Computed values

We ran r²SCAN-L on Cu2Ga3 (space group P-3m1) and found that its DOS within ~0.2 eV of EF is 0.384 states/eV per atom.
When AgCuZnSiSe₄ (space group No. 82) (under biaxial strain of -1% in the (100) plane) is calculated with HSE06 hybrid DFT, the calculated energy gap is 1.4 eV.
When W₈NbMo (space group No. 2) is calculated with r2SCAN meta-GGA (remark: without LO-TO splitting), the highest optical phonon frequency at Γ is 276 cm⁻¹.
We ran r²SCAN+rVV10 on TiNbCu6 (space group P4/mmm) and found that its cell volume per atom is 13 A^3/atom.
When Mg₃SnSe₄ (space group No. 121) is calculated with rMS-RPBEl (remark: doubtful), the CBM effective mass is 0.62 m_0.
When GaAl₃N₂P₂ (space group No. 156) is calculated with optB88-vdW, the cell volume per atom is 16 A^3/atom.
We ran rVV10 on SbS₂ (space group No. 12) and found that its lowest zone-center optical phonon frequency (negative if imaginary) is 33.26 cm⁻¹.
When wurtzite beryllium telluride (under biaxial strain of +2.4% in the (0001) plane) is calculated with HSE06 hybrid DFT, the calculated direct gap Eg,dir is 3.215 eV. Measurements on unstrained BeTe (zinc blende, F-43m) find a smallest direct gap of 4.1 eV (300 K, optical reflection).